* pristine (-111) facet of m-HfO2, Si atom (in C6H16NSi; bonded to 2 H and N, and to O of the surface) of reacted SiH3(NiPr2) (split into C6H16NSi (on O) and H (on Hf)), adsorption density 0.76 nm⁻²: r2SCAN+rVV10 (remark: other products may be lower) shortest bond length Si-H 1.48 Å, longest bond length Si-H 1.50 Å, bond length Si-N 1.73 Å, bond length Si-O (to the surface) 1.65 Å, height above the adsorbate-free surface's top heavy atom 1.4 Å
* Si0.5Ge0.5(100)-(2×1):Cl (1 Cl per dimer atom), reaction GeH4 → GeH3* + H*, supercell area 1.22 nm², p_gas = 10 Pa: transition-state theory on optB88-vdW//r2SCAN+rVV10 (remark: r2SCAN+rVV10 missed its lab check on sticking probabilities; one random arrangement of the alloy; with estimated vibrations) log10 of the rate constant of the reaction from the adsorbed state in s⁻¹ (250 °C) -4.6
* gas-phase reaction AlMeCl2 + H2O → AlCl2(OH) + CH4: CCSD(T)//PBE0-D3(BJ) (remark: not checked against measurements) reaction enthalpy at 298 K -126.0 kJ/mol
* H interstitial in amorphous Ga2O3, 180-atom supercell, sample 7: r2SCAN + transition-state theory (remark: a learned potential made the glass; the activation energy is too high, to judge by measurements) log10 of the defect's diffusivity in cm²/s (at 100 °C, Fermi level at the conduction band minimum, with trapping at charge -1) -17.0, log10 of the defect's diffusivity in cm²/s (at 200 °C, Fermi level at the conduction band minimum, with trapping at charge -1) -13.9, log10 of the defect's diffusivity in cm²/s (at 300 °C, Fermi level at the conduction band minimum, with trapping at charge -1) -11.9, log10 of the defect's diffusivity in cm²/s (at 400 °C, Fermi level at the conduction band minimum, with trapping at charge -1) -10.4